DFT results

Formula; Space group; System; Method; Remark; Result; experiment
C54 TiGe2; Fddd; (001) surface, 8.8 Å film; PBEsol; -; average DOS within approximately ±0.2 eV of the Fermi level 0.936 states/eV per atom; -
monoclinic ordered Si0.5Ge0.5; Cm; cobalt substitutional on silicon (site 4 of 6), 8.33% Co-doped; PBE; -; "a 17.11 Å; cell parameter along the b axis 3.975 Å; c lattice constant 7.898 Å; average distance from the impurity site to the 4 nearest atoms 2.280 Å; relative change in volume per atom -1.285 %"; -
monoclinic ordered Hf0.5Zr0.5N; P2/m; -; PBEsol; -; mean nearest-neighbour (NN) distance of zirconium for a coordination number of 6 2.286 Å; -
rhombohedral BiSbSeTe2; R3m; 2D form, thickness of 3 layers; PBE+D3(BJ); doubtful; ionization energy 4.42 eV; -
VGaO3; R-3; -; PBEsol; -; average volume per atom 9.8 Å³/atom; -
orthorhombic ordered W0.5Mo0.5Si2; Cmme; (110) surface plane, 7.8 Å thick film; PBEsol; -; surface formation energy 2.80 J m-2; -
beta-moly disilicide; P6222; (0001) surface plane, 6.6 Å thick film; PBE; doubtful: it includes the strain energy of another functional's geometry; surface formation energy 2.06 J m-2; -
orthorhombic ordered Ge0.7Si0.3; Imm2; -; PBE; -; hole effective mass m_h* harmonically averaged over directions 0.077 m_0; -
schiavinatoite (BNbO4); -; -; PBE; -; "a 6.278 Å; c lattice constant 5.497 Å; density ρ 5.142 g cm⁻³; average nearest-neighbor distance 1.575 Å; minimum interatomic distance 1.477 Å"; a = 6.214, c = 5.476 Å (zircon type), density 5.27 g/cm³ (zircon type, X-ray density)
Si3C2Ge; P21; As substituting for Ge, 1 in 4; PET-OMat-S (machine-learned potential); -; substitution energy E_sub 0.22 eV; -
rhombohedral Mg2Ir4GaSb; R-3m; neutral magnesium antisite on the antimony site, 32-atom cell, μ_i = μ_i(pure element); PBE; -; E_f -1.98 eV; -
rhombohedral ordered In0.5Ga0.5P0.5As0.5; R3m; tellurium substitutional on arsenic (next to 4 Ga), sublattice concentration 1/8; revTPSS; doubtful: it includes the strain energy of another functional's geometry; substitution energy E_sub 0.63 eV; -
monoclinic BiSbTe3; C2/m; 2D form, 1-layer slab; PET-OMAD-S+D3(BJ) (machine-learned potential); -; cleaving energy 0.75 J m-2; -
hexagonal MoFe3; P63/mmc; (0001) surface plane, 8.1 Å thick film; EAM (force field); -; surface formation energy 1.42 J m-2; -
tetragonal Sc2AlN3; I4/mmm; (001) surface plane, 13.0 Å thick film; LDA; -; electron affinity χ 3.44 eV; -
tetragonal perovskite lead(II) titanate; -; neutral lead vacancy defect, in-plane strain: +2% biaxial, plane: (001), cell size: 40 atoms, μ_i = μ_i(pure element); optB88-vdW; doubtful: it includes the strain energy of another functional's geometry; E_f 4.81 eV; -